Calculated properties

amorphous HfO2 with 6.7 OH per nm², reaction O-H* + ZnEt2 → O-ZnEt* + C2H6 (ZnEt2 = diethylzinc) at a full inhibitor layer of butanethiol (bound by BuSH + OH* → C4H9S* + H2O; 3.3 per nm²), 1.19 nm² cell, gas at 10 Pa; transition-state theory on r2SCAN+rVV10 (remark: not checked against measurements; one patch of a glass that a learned potential made; with estimated vibrations); log10 of the net rate per site in s⁻¹, ignoring competing reactions (150 °C) 2.5; log10 of the net rate per site in s⁻¹, ignoring competing reactions (250 °C) 1.8; log10 of the net rate per site in s⁻¹, ignoring competing reactions (350 °C) 1.4